DFT results

α-cristobalite SiO2(101) with 4.9 Q³ silanols/nm², C atom (in a molecule with no bond to the surface; bonded to H and 2 O) of intact adsorbed HCOOH, at a coverage of 0.61/nm²
functional: r²SCAN ΔSCF on r²SCAN+rVV10 geometries
remark: not checked against measurements; less sure, as electrons probably drifted into a level that the hole pulls down
core-level C 1s binding-energy shift (relative to C bonded to H and 2 O in gaseous HCOOH): -0.19 eV
final-state (screening) part of the C 1s shift (relative to C bonded to H and 2 O in gaseous HCOOH): -1.05 eV